Simulation summary

- Cs₂Ca₂AsBi [P4mm]: r2SCAN (remark: without LO-TO splitting) top zone-centre optical mode 199 cm-1
- Ga₄Al₂As₃P₃ [P3m1]: r2SCAN (remark: without LO-TO splitting) top zone-centre optical mode 444 cm-1